Computed values

Q: What does DFT-HSE06 give for a neutral scandium monovacancy (12-fold site) in Sc₅Ga₂Te (Fmmm) (32-atom simulation cell, with respect to the elemental phases) (remark: doubtful: it includes the strain energy of another functional's geometry)?
A: The defect formation enthalpy ΔH_f is 1.64 eV.

Task: estimate the r²SCAN+SOC result for a neutral palladium monovacancy (next to 10 Au and 2 Pd) in Pd₃Au₇ (C2/m) (Au-rich case, periodic cell with 30 atoms) (remark: doubtful: it includes the strain energy of another functional's geometry).
Answer: defect formation enthalpy ΔH_f 0.63 eV

Q: What does r²SCAN+rVV10 give for a neutral chlorine monovacancy in double perovskite Cs₂NaFeCl₆ (30-atom simulation cell, with respect to the elemental phases) (remark: doubtful: it includes the strain energy of another functional's geometry)?
A: The defect formation enthalpy ΔH_f is 1.97 eV.

Q: What does DFT-PBEsol give for a neutral Po vacancy in BaCdOPo (P63mc) (32-atom cell, from the pure elements)?
A: The defect formation enthalpy ΔH_f is 1.60 eV.

Task: estimate the DFT-r2SCAN result for a neutral rhodium monovacancy in LaRhGe₂ (Cmcm) (32-atom simulation cell, with respect to the elemental phases).
Answer: defect formation enthalpy ΔH_f 2.02 eV

Task: estimate the DFT-r2SCAN result for a neutral rhodium antisite on the zirconium site in ZrMnRh₂ (Fm3̄m) (32-atom simulation cell, with respect to the elemental phases).
Answer: defect formation enthalpy ΔH_f 2.53 eV

Task: estimate the SevenNet-l3i5 (machine-learned potential) result for neutral interstitial tantalum in Ta₂AlC (R3m) (28-atom simulation cell, with respect to the elemental phases) (remark: doubtful: the cell, or its vacuum, may be too small for this result).
Answer: defect formation enthalpy ΔH_f 1.51 eV

Task: estimate the DFT-HSE06 result for a neutral gallium antisite on the aluminum site (site 2 of 4) in Ga₃Al₅As₈ (Pmm2) (64-atom simulation cell, with respect to the elemental phases) (remark: doubtful: it includes the strain energy of another functional's geometry).
Answer: defect formation enthalpy ΔH_f 0.34 eV

Q: What does r²SCAN+D3(BJ) give for a neutral antimony antisite on the bromine site in Sr₃SbBr₃ (Pm3̄m) (28-atom simulation cell, with respect to the elemental phases) (remark: doubtful: it includes the strain energy of another functional's geometry)?
A: The defect formation enthalpy ΔH_f is 4.56 eV.

Task: estimate the DFT-r2SCAN result for a neutral silicon monovacancy (site 2 of 2) in W₂TiSi₂C₅ (P3m1) (40-atom simulation cell, with respect to the elemental phases).
Answer: defect formation enthalpy ΔH_f 3.39 eV

Q: What does DFT-PBEsol give for a neutral Ta vacancy in Mg5Ta3N8 (R-3m) (32-atom cell, from the pure elements)?
A: The defect formation enthalpy ΔH_f is 9.00 eV.

Q: What does r²SCAN+D3(BJ) give for neutral interstitial sulfur in Sr₂B₂S₅ (P1) (36-atom simulation cell, with respect to the elemental phases)?
A: The defect formation enthalpy ΔH_f is -0.07 eV.

Q: What does DFT-r2SCAN give for a neutral Y vacancy (next to 12 Mg and 4 Y) in CaMg8Y3 (P3m1) (36-atom cell, from the pure elements)?
A: The defect formation enthalpy ΔH_f is 2.11 eV.

Task: estimate the r²SCAN+SOC result for a neutral Pt vacancy in Y2PtSi (Amm2) (24-atom cell, from the pure elements).
Answer: defect formation enthalpy ΔH_f 2.78 eV

Task: estimate the DFT-HSE06 result for a neutral Zn-on-Sc antisite (next to 4 Al, 3 Pd and 1 Zn) in Sc4PdZnAl2 (R-3m) (32-atom cell, from the pure elements) (remark: doubtful: it includes the strain energy of another functional's geometry).
Answer: defect formation enthalpy ΔH_f 0.84 eV

Task: estimate the MACE-MPA-0 (machine-learned potential) result for a neutral Se vacancy in Pb5SSe2Te2 (Immm) (30-atom cell, from the pure elements).
Answer: defect formation enthalpy ΔH_f 1.95 eV